NbPBr [P6̄m2, hexagonal], (0001) in-plane biaxial strain of +0.75% by PBE+D3(BJ) -> energy relative to the unstrained structure 0.713 meV atom⁻¹, average in-plane stress (σxx + σyy)/2 (tensile > 0) 0.707 GPa
ordered CdSe₀.₂Te₀.₈ [R3m, rhombohedral], (0001) in-plane biaxial strain of +1.6%, no out-of-plane cell relaxation by GGA-PBE -> energy relative to the unstrained structure 4.675 meV atom⁻¹, average in-plane stress (σxx + σyy)/2 (tensile > 0) 1.279 GPa
Bi₂Mg₂Ba [P3̄m1, trigonal], (0001) in-plane biaxial strain of -1.5% by PBE+D3(BJ) -> energy relative to the unstrained structure 3.613 meV atom⁻¹, average in-plane stress (σxx + σyy)/2 (tensile > 0) -1.154 GPa
VBiC₂ [P6₃mc, hexagonal], (0001) in-plane biaxial strain of -2.4% by PBE+D3(BJ) -> energy relative to the unstrained structure 18.12 meV atom⁻¹, average in-plane stress (σxx + σyy)/2 (tensile > 0) -7.454 GPa
SnLi₂Pb [Fm3̄m, cubic], [110]–[001] shear strain: +3% by GGA-PBE -> energy relative to the unstrained structure 1.120 meV atom⁻¹, shear component of the stress tensor 0.683 GPa
BiAlO3 [R3m], +1.2% biaxial strain in the (0001) plane by MACE-MPA-0 (machine-learned potential) -> energy relative to the unstrained structure 3.545 meV atom⁻¹, average in-plane stress (σxx + σyy)/2 (tensile > 0) 3.939 GPa
Ni₃Co₃FeMn [P4̄m2, tetragonal], (001) in-plane biaxial strain of +2% by SevenNet-0 (machine-learned potential) -> energy relative to the unstrained structure 3.548 meV atom⁻¹, average in-plane stress (σxx + σyy)/2 (tensile > 0) 2.440 GPa
ZnCs₃Br₅ [I4/mcm, tetragonal], (001) in-plane biaxial strain of -1.5% by GGA-PBEsol -> energy relative to the unstrained structure 0.888 meV atom⁻¹, average in-plane stress (σxx + σyy)/2 (tensile > 0) -0.227 GPa
LiCuZrS3 [Cmcm], +2.25% biaxial strain in the (001) plane, other dimensions held by GGA-PBE -> energy relative to the unstrained structure 5.937 meV atom⁻¹, average in-plane stress (σxx + σyy)/2 (tensile > 0) 2.307 GPa
karrooite (Ti₂MgO₅), (100) in-plane biaxial strain of +2% by r2SCAN meta-GGA -> energy relative to the unstrained structure 6.950 meV atom⁻¹, average in-plane stress (σxx + σyy)/2 (tensile > 0) 5.045 GPa
calcite-type NaNO₃, (0001) in-plane biaxial strain of +1.5%, no out-of-plane cell relaxation by GGA-PBEsol -> energy relative to the unstrained structure 0.757 meV atom⁻¹, average in-plane stress (σxx + σyy)/2 (tensile > 0) 1.176 GPa
SnPtSe4, sheet, +2.4% uniaxial strain in its plane, at right angles to a shortest lattice vector by GGA-PBE -> energy relative to the unstrained structure 4.747 meV atom⁻¹, uniaxial stress (tension positive) 1.510 N/m
Sn₃TiS₆Se₂ [Cm, monoclinic], (001) in-plane biaxial strain of +2.4%, no out-of-plane cell relaxation by GGA-PBEsol -> energy relative to the unstrained structure 6.986 meV atom⁻¹, average in-plane stress (σxx + σyy)/2 (tensile > 0) 2.017 GPa
β-PbCsI₃, (001) in-plane biaxial strain of -1.5% by PET-MAD-S 1.6 (machine-learned potential) -> energy relative to the unstrained structure 2.244 meV atom⁻¹, average in-plane stress (σxx + σyy)/2 (tensile > 0) -0.505 GPa
m-HfO₂, (100) in-plane biaxial strain of -0.5% by MACE-MPA-0 (machine-learned potential) -> energy relative to the unstrained structure 0.740 meV atom⁻¹, average in-plane stress (σxx + σyy)/2 (tensile > 0) -2.032 GPa
chalcopyrite AlAgSe₂ [I4̄2d, tetragonal], (110) in-plane biaxial strain of -3% by PBE+D3(BJ) -> energy relative to the unstrained structure 11.07 meV atom⁻¹, average in-plane stress (σxx + σyy)/2 (tensile > 0) -2.362 GPa